Simulation summary

Calculations on NiCaTl2F6 (#225) with r2SCAN+U yield an average nickel spin moment with its induced spin polarisation included of 2 Bohr magnetons.
Calculations on SnZn8Au6 (#148) with r2SCAN (remark: metallic, and in good metals electrons carry most of the heat) yield a B/G ratio of 4.38, a vl of 3.47 km/s, a transverse sound velocity of 1.45 km/s, a Debye sound velocity vD of 1.64 km/s, a Debye temperature (ΘD) of 187 K and a κ_min of 0.52 W/m·K.